[PBE0-D3(BJ)//ωB97X-D3(BJ) (ωB97X-V for some structures)] gas-phase reaction RuOF₄ + HCOOH → RuO(HCOO)F₃ + HF (remark: the same calculation in ωB97M-V missed its lab check on activation energies; the saddle lies below the separated products): enthalpy of the singlet transition state relative to the separated reactants at 298 K = -22.9 kJ/mol
[r2SCAN on HSE06 geometries] 4H-SiC (space group #186), interstitial Ru, 4H polytype, charge -1, spin 1/2, about C1 symmetry, nucleus: Si with 4 C at 1.86 to 2.01 Å and 1 Ru at 2.28 Å, 2.28 Å from the atom with the most spin (remark: the isotropic part lacks core polarization): ²⁹Si Fermi contact term = 14.2 MHz, anisotropic part b of the silicon-29 hyperfine interaction (where A∥ = a + 2b) = -0.69 MHz
[DD-RSH-CAM] cubic ordered Mg₀.₇₅Cd₀.₂₅Te (space group #215), Pd replacing Cd, ordered alloy: nearest-neighbour distance d_NN of Pd (neighbour: Te), charge +1 = 2.67 angstrom, distance of the Pd atom from the lattice site, charge +1 = 0.02 angstrom, nearest-neighbour distance d_NN of Pd (neighbour: Te), charge -1 = 2.75 angstrom, distance of the Pd atom from the lattice site, charge -1 = 0.01 angstrom, nearest-neighbour distance d_NN of Pd (neighbour: Te), charge -2 = 2.70 angstrom, distance of the Pd atom from the lattice site, charge -2 = 0.02 angstrom
[rev-vdW-DF2] solid Cr(C6H9)(C5H5)(CO)2 (C6H9 has SMILES C1=CCCC[CH-]1), crystalline molecular solid, P21/c symmetry, primitive-cell Z = 4 (remark: this method missed its lab check on differences between like compounds): change in zero-point vibrational energy (ZPVE) upon sublimation = -3.3 kJ/mol
[transition-state theory on PBEsol with r2SCAN+rVV10's prefactor] isolated P adatom on Ag(111) (remark: the same calculation in r2SCAN+rVV10 missed its lab check on barriers; only a scale, as the barrier is under 3 kT): jump rate per path along the easiest diffusion direction at 400 °C = 3.8e+11 s⁻¹
[LAK on r2SCAN geometries] amorphous InZnO_x (In/Zn = 1/5), Zn atom (bonded to 4 O; 3.70 Å from the defect) at interstitial H (charge -1; as a hydroxyl; nearest metals Zn at 2.5 Å, Zn at 2.5 Å, Zn at 2.6 Å, Zn at 2.7 Å and In at 2.9 Å) (remark: such values missed their lab check; a learned potential made the glass; it may ionize in a larger cell; metals trap two of the electrons, and in HSE06 such forms are almost never as stable as charge +1; includes a lasting rearrangement of the glass): C_Q (e²qQ/h) of ⁶⁷Zn = -23.5 MHz
[r2SCAN] TaN (space group Fm-3m), free-standing 2.92 nm thick (111) film, 23 atomic layers, both faces Ta-terminated (remark: not checked against measurements): excess energy with respect to bulk at 0 K with metallic tantalum as the reference for surplus atoms = 0.113 eV/atom, E_excess/A_nominal at 0 K (surplus atoms vs. metallic Ta) = 2.49 J m-2
[HSE06 on r2SCAN geometries] amorphous InGaO_x (In/Ga = 1/5), O atom (bonded to 1 In and 2 Ga; 3.17 Å from the defect) at an O vacancy (charge +2; the missing O was bonded to 3 Ga; nearest metals Ga at 2.2 Å, Ga at 2.6 Å, Ga at 2.9 Å, Ga at 3.1 Å and Ga at 3.1 Å) (remark: such values missed their lab check; a learned potential made the glass): C_Q(¹⁷O) = 6.37 MHz